Simulation summary

DFT-LDA predicts that a two-dimensional crystal of boron monoselenide (BSe) [R-3m] (1 layer) has a computed E_gap of 2.93 eV.

HSE gives the (010) facet of NbRu2NiAl2 [Amm2] (4.2 Å film) a computed E_gap of 0.00 eV.

GGA-PBEsol predicts that Mn6AlGa [P4/mmm] has a computed E_gap of 0.00 eV.

r²SCAN predicts that CaIrInGa2Al [Pmma] has a computed E_gap of 0.00 eV.

HSE gives PdAuIn4 [P4/mmm] a computed E_gap of 0.00 eV.

HSE predicts that the (11-20) facet of Cd4SnS4Se [R3m] (5.8 Å film) (remark: doubtful: the cell's symmetry or starting geometry may have kept it from a lower structure) has a computed E_gap of 0.25 eV.

HSE12s gives the (10-10) facet of NbV2 [P6_3/mmc] (8.7 Å film) a computed E_gap of 0.00 eV.

HSE12s gives CaYCuTe3 [P2_1/m] a computed E_gap of 1.19 eV.